* bare rutile SnO2(110), ordered monolayer of the thiol C12H10S (R-SH → RS* + H*, R = biphenyl-4-yl, H* on a surface anion): rev-vdW-DF2 (remark: not checked against measurements; sensitive to the slab's thickness; a small difference, which magnifies errors) ΔE$_{rxn}$ per additional molecule for a coverage change from 2.33 to 3.11 nm⁻² (exothermic if negative) -1.5 eV, ΔE$_{rxn}$ per additional molecule for a coverage change from 3.11 to 4.66 nm⁻² (exothermic if negative) -1.1 eV
* polar orthorhombic (Pca21) ZrO$_{2}$ with La on 6.25% of the cation sites and compensating vacancies on 1.56% of the O sites, ε = -3% (biaxial), (111) film, Zr$_{30}$La$_{2}$O$_{63}$ SQS supercell, uniform P reversal, spacer and polar layers trading places: r2SCAN+rVV10 mean anion–cation relative displacement 0.548 Å, anion effective charge Z$_{eff}$ averaged over its displacement -1.98 e
* gaseous Cr(C2H4)(CO)4⁻, doublet, anion of: tetracarbonyl(ethylene)chromium: ωB97X-D3(BJ) lowest spin population on any one carbonyl ligand from Hirshfeld analysis -0.02, highest Hirshfeld spin population on one carbonyl ligand 0.22
* gallium nitride GaN, defect pair of gallium-site boron and gallium-site manganese, charge +2, spin 1, about Cs symmetry, nucleus: Mn with 4 N at 1.69 to 1.85 Å, part of the defect and with the most spin: r2SCAN on HSE06 geometries (remark: not checked against measurements) ⁵⁵Mn quadrupole coupling constant C$_{Q}$ 18.7 MHz
* hydrogen interstitial (H_i) in amorphous In-Al oxide with In:Al = 2:1: HSE06 (relaxed in HSE06) (remark: a learned potential made the glass; not checked against measurements; leaves out levels buried in the valence band; some of its traps are shallow in r2SCAN, and may ionise in a larger cell) SD of the filled KS defect eigenvalue over sites, q = -1, OH plus trapped electron pair 0.30 eV
* reaction Ti(CH3)2Cp2* → Ti(cyclo[CCHCHCHCH])(CH3)2(Cp)* + H* on Si/Ti-terminated C54-TiSi2(131) (axes a < b < c): harmonic transition-state theory on rev-vdW-DF2 (remark: this method missed its lab check on barriers; an adsorbate's ring lies on the surface, and has nearly left its metal) lg(k$_{rev}$/s⁻¹) at 300 °C, site-normalised, unit coverages 5.1
* amorphous indium gallium zinc oxide with an atomic ratio of In:Ga:Zn = 3:2:1, O atom (bonded to 3 In and 1 Ga; 3.07 Å from the defect) at interstitial H (charge +1; as a hydroxyl; nearest metals Zn at 2.4 Å, Ga at 2.5 Å, Zn at 2.5 Å, In at 2.9 Å and In at 3.1 Å): LAK on r2SCAN geometries (remark: such values missed their lab check; a learned potential made the glass) C_Q(¹⁷O) -2.51 MHz
* bixbyite In2O3 in Ia-3, Ti on In's site next to a vacancy of In, on the In site with 6 O neighbours at a mean 2.18 Å and the In site with 6 O neighbours at a mean 2.19 Å, net spin 1 μB at charge +1 and 0 μB at charge 0: HSE06 + one-dimensional multiphonon theory (remark: one charge is never the lowest (negative U); the host also self-traps holes; from an extrapolated curve; such values missed their lab check badly, and real capture can be far faster) hole capture cross-section σ$_{p}$ at 300 K via direct multiphonon emission, defect charge q = 0 before capture 1.1e-15 cm², hole capture cross-section σ$_{p}$ at 150 K via direct multiphonon emission, defect charge q = 0 before capture 1.1e-15 cm², hole capture cross-section σ$_{p}$ at 450 K via direct multiphonon emission, defect charge q = 0 before capture 1.1e-15 cm², direct multiphonon rate coefficient for hole capture at T = 300 K into the defect with initial charge q = 0 5.8e-09 cm³/s, local Arrhenius activation energy of the cross-section for capturing a hole at charge 0, near 300 K 0.00 eV
* adjacent substitutional niobium (on the molybdenum site) and fluorine (on the sulfur site) in free-standing monolayer 2H-MoS$_{2}$: r2SCAN+rVV10 (remark: a lower bound, as the guest's own compounds aren't counted; not checked against measurements) E$_{f}$(X⁰) under Mo-rich conditions (μ_Nb from bulk bcc Nb, μ_F from gas-phase F$_{2}$) -4.06 eV, E$_{f}$(X⁰) under S-rich conditions (μ_Nb from bulk bcc Nb, μ_F from gas-phase F$_{2}$) -5.44 eV
* SiH$_{3}$Cl* → SiH$_{2}$Cl* + H* step on RhSi(011) with Si termination, MnP prototype, axes b < a < c, and 10.1 F per nm² preadsorbed, 1.58 nm² surface supercell: harmonic transition-state theory on rev-vdW-DF2 (remark: this method missed its lab check on clean surfaces' barriers; the surface itself rearranges; the layer rearranges into a lower form than its reference; an adsorbed state may be short-lived; the layer has a lower arrangement that the search missed; the saddle has no imaginary mode on a rigid slab; counts from the reactant's rearranged layer; may include a further rebuilding of the surface; the saddle is mainly another motion than the bond's breaking) log10 of the forward rate coefficient in s⁻¹ at 200 °C 11.1, log10 of the forward rate coefficient in s⁻¹ at 300 °C 11.2, log10 of the forward rate coefficient in s⁻¹ at 400 °C 11.2
* Zn4SeS3 in P-43m, interstitial N, an ordered alloy: DD-RSH-CAM (remark: a lower state may be missing; a charge may not be stable; this method missed its lab check) (-3/-1) defect level above the top of the valence band 3.59 eV, (-3/-1) defect level below the bottom of the conduction band 0.12 eV
* InF$_{3}$(01$\bar{1}$2), ligand transfer F* + SiCl2(CH3)2 → Cl* + SiFCl(CH3)2, which hands Cl to a top In atom (originally bonded to 6 F), surface unit cell of 1.17 nm²: RPBE//r2SCAN+rVV10 (remark: not checked against measurements) lowest bound-state energy found, referenced to the separated reactants -0.34 eV, reaction energy from the most strongly bound state found to the separated products -0.29 eV
* amorphous indium gallium zinc oxide with an atomic ratio of In:Ga:Zn = 5:1:6, O atom (bonded to 3 In and 1 Zn; 3.60 Å from the defect) at an O vacancy holding one H (charge +1; as H on metal; the missing O was bonded to 2 In and 2 Zn; nearest metals In at 1.8 Å, In at 2.1 Å, Zn at 2.4 Å, Zn at 2.7 Å and Zn at 2.9 Å): DFT (r2SCAN) (remark: not checked against measurements; a learned potential made the glass; includes a lasting rearrangement of the glass; without the cell's charged background, about 0.2 eV higher per unit of positive charge; with the core hole its sign may differ) O 1s XPS binding energy shift (initial-state approximation) referenced to the mean of all O sites in the defect-free film 0.02 eV, initial-state O 1s core-level binding energy shift relative to the same atom in the defect-free structure 0.06 eV
* amorphous indium gallium zinc oxide with an atomic ratio of In:Ga:Zn = 3:1:1, O atom (of those within 4 Å) whose 1s level changes most at an O vacancy (charge +2): LAK ΔSCF on r2SCAN geometries (remark: not checked against measurements; a learned potential made the glass; without the cell's charged background, about 0.2 eV higher per unit of positive charge; some sites aren't minima in HSE06; some sites include a lasting rearrangement of the glass) site-averaged O 1s CLS (34 sites, site BE minus mean O BE in the defect-free film) 0.52 eV, O 1s binding energy minus its mean over O atoms in the defect-free film, lowest of 34 sites -0.34 eV, ΔBE(O 1s) relative to the O mean in the defect-free film (max of 34 sites) 1.49 eV, O 1s core-level shift (CLS) averaged over the 5 sites with 2 In, 1 Ga and 1 Zn as bonded neighbours, referenced to the mean O binding energy in the defect-free film 0.71 eV, O 1s core-level shift (CLS) averaged over the 4 sites with 3 In as bonded neighbours and referenced to the mean O binding energy in the defect-free film 0.20 eV
* SiO$_{2}$(101) (α-cristobalite, single SiOH: 4.9 nm⁻²), N atom (in C8H17FeN2; bonded to 2 C and Fe; accepting an H bond from O; one of 2 alike) of the adsorbed product of the step O-H* + Fe(iPr-amd)2 → O-Fe(iPr-amd)* + HiPr-amd (iPr-amd = N,N'-diisopropylacetamidinato), adsorbate coverage of 0.61 per nm²: r2SCAN+rVV10 (remark: the product may have lower forms) minimum N–C bond length 1.34 Å, longest N–C bond 1.47 Å, d_N-Fe 2.13 Å, H···A contact length of the accepted hydrogen bond (D = O) 1.79 Å, Δz above the uppermost heavy atom of the adsorbate-free surface 1.5 Å
* a single S adatom on Zn(0001): r2SCAN+rVV10 shortest distance to an Zn atom at the transition state of the lowest-barrier hop 2.28 Å, saddle-point height over the outermost atom of the clean surface, lowest-energy hopping path 1.82 Å, Bader charge at the transition state of the lowest-barrier hop -0.85 e, abs(m$_{s}$) of the adatom from Hirshfeld partitioning, saddle point of the lowest-barrier hop 0.00 Bohr magnetons
* gas-phase conversion of Nb(CH$_{3}$)$_{3}$Cl$_{2}$ to Nb(SiH$_{3}$)(CH$_{3}$)$_{2}$Cl$_{2}$ via silylation by Si$_{2}$H$_{6}$ with release of SiH$_{3}$CH$_{3}$: ωB97X-D3(BJ) reacting Nb-C bond length in reactant 1 2.13 Å, MBO of the reacting Nb–C bond in reactant 1 1.13, first reactant's Hirshfeld charge on niobium 0.79 e, reacting Si–Si bond distance in reactant 2 2.33 Å, Mayer bond order of the reactive silicon–silicon bond in reactant 2 0.95, net atomic charge of the reacting Si in reactant 2 by Hirshfeld partitioning 0.2 e
* single Mo adatom on Al(111) with Si in a quarter of its top layer: r2SCAN+rVV10 (remark: this method missed its lab check on metal adatoms; probably depends on the cell's size; the added element's arrangement is assumed; one such structure, met by chance) adsorption energy relative to the gas-phase atom after incorporation into or restructuring of the surface -3.986 eV
* amorphous In-Ga-Zn oxide (In:Ga:Zn = 10:1:1), In atom (bonded to 6 O at 2.14 to 2.31 Å) (the lower in coupling of 2 such), defect-free, quenched sample 7: DFT (r2SCAN) (remark: such values missed their lab check, which had only other elements; a learned potential made the glass) C_Q (e²qQ/h) of ¹¹⁵In 169 MHz, asymmetry parameter of the nuclear quadrupole interaction 0.82
* free-standing rock-salt (Fm-3m) ZnO(110) slab with 10 cation layers, double-sided adsorption, 5 H$_{2}$O per side per (2×2) cell of 51 Å²: r2SCAN+rVV10 (remark: not checked against measurements) ΔE vs. bulk WZ (P63mc) + free H$_{2}$O at 0 K 74.7 meV per cation, energy of the crystal that it was cut from relative to the bulk wurtzite (P63mc) phase 148.0 meV per cation
* hydroxylated monoclinic HfO$_{2}$(001) surface (7.6 bridging OH/nm²), C atom (bonded to H, O and 2 C) of intact adsorbed iPrOH, adsorbate coverage of 0.95 per nm²: r2SCAN ΔSCF on r2SCAN+rVV10 geometries (remark: not checked against measurements) C 1s binding energy shift with respect to C bonded to H, O and 2 C in the free isopropanol molecule -0.16 eV, initial-state part of the C 1s shift (relative to C bonded to H, O and 2 C in gaseous iPrOH) 1.03 eV, final-state (screening) part of the C 1s shift (relative to C bonded to H, O and 2 C in gaseous iPrOH) -1.19 eV
* a-Ga-Zn-O (cation ratio Ga:Zn = 1:2), Zn atom (bonded to 4 O; 3.11 Å from the defect) at an O vacancy (charge +2; the missing O was bonded to 1 Ga and 2 Zn; nearest metals Zn at 2.3 Å, Zn at 2.6 Å, Ga at 2.9 Å, Zn at 3.1 Å and Zn at 3.1 Å): LAK on r2SCAN geometries (remark: such values missed their lab check; a learned potential made the glass; the sign means little, as η is near 1) ⁶⁷Zn quadrupole coupling C_Q (eQV_zz/h) 17.3 MHz
* Ru in No. 194, free-standing (11$\bar{2}$0) nanofilm (thickness 0.68 nm), 5 layers of atoms, upper face decorated with ordered hydrogen adatoms (5 nm⁻²), J ∥ [0001], T = 300 K: PBEsol on rescaled r2SCAN geometries (remark: not checked against measurements; functionals differ widely on its moments) ballistic conductance per unit width G/W 10.2 G₀/nm, ballistic conductance per unit cross-sectional area 1.17 ×10¹⁵ S/m², ballistic conductance per area normalized to the bulk value 0.691, CRTA conductivity divided by the bulk value at identical τ 0.290, fraction of the ballistic conductance carried by the more conductive spin channel 51 %, ballistic conductance normalized to the clean-film value in the same crystallographic direction 0.818
* titanium nitride TiN in No. 225, osmium diffusion via vacancies, substitutional on the Ti site, paired with a Ti vacancy, chemical potentials limited by the elemental phases or spontaneous vacancy formation, competing compounds neglected: DFT (r2SCAN) (remark: this method missed its lab check; diffusion in real samples may be far faster) activation energy for diffusion including vacancy formation in the titanium-rich limit 5.49 eV, activation energy for diffusion including vacancy formation in the nitrogen-rich limit 3.28 eV